monoclinic C3 Ta5 Ti1 (20-1) in C2/m by DFT (r2SCAN) => surface energy 3.04 J/m²
monoclinic Na2 O4 Si1 Zn1 in Pc by a calculation of effective masses (r2SCAN on HSE06's structure, without spin-orbit coupling) => holes' distance to the next band at their edge 0.06 eV